## PdZrWSe6, neutral W-on-Se antisite (site 6 of 6) in a sheet, 27-atom cell, from the pure elements
r2SCAN results
E_form: 3.9 eV

## La2Ni2GeSi (P4mm), neutral Ni-on-Ge antisite, 24-atom cell, from the pure elements
PBEsol results
E_form: 1.8 eV

## Zn3Zr2 (#127), neutral vacancy on the zinc sublattice (9-fold site), 30-atom cell, Zr-rich
r2SCAN results
E_form: 1.3 eV

## CoPd7 (Fm-3m), neutral H interstitial, 32-atom cell, Pd-rich
PBEsol results
E_form: -0.2 eV

## Ga5InTe3Se3, neutral selenium on the tellurium site (site 1 of 3) in a sheet, 36-atom cell, from the pure elements
LDA results
remark: doubtful: it includes the strain energy of another functional's geometry
E_form: -0.5 eV

## Ga2Mg6Sr (#123), neutral vacancy on the magnesium sublattice (site 3 of 3), 36-atom cell, from the pure elements
PET-OMat-S (machine-learned potential) results
E_form: 1.0 eV

## Zn6CdPbSe8 (#111), neutral vacancy on the zinc sublattice (site 2 of 3), 32-atom cell, from the pure elements
HSE06 results
remark: doubtful: it includes the strain energy of another functional's geometry
E_form: 2.2 eV

## GaInNAs (#25), neutral vacancy on the nitrogen sublattice, 32-atom cell, from the pure elements
LDA results
remark: doubtful: it includes the strain energy of another functional's geometry
E_form: 0.5 eV

## Ca5Mg (P4/mmm), neutral Ca vacancy (site 3 of 3), 24-atom cell, Ca-rich
r2SCAN+D3(BJ)-ATM results
E_form: 1.3 eV

## AlAgYCa (#216), neutral vacancy on the silver sublattice, 32-atom cell, from the pure elements
PBEsol results
E_form: 1.3 eV

## Ir3Mo2B5 (#44), neutral vacancy on the boron sublattice (site 1 of 3), 50-atom cell, from the pure elements
r2SCAN results
E_form: 1.5 eV

## AgMg2BaSi (#107), neutral vacancy on the silver sublattice, 25-atom cell, from the pure elements
r2SCAN results
E_form: 1.0 eV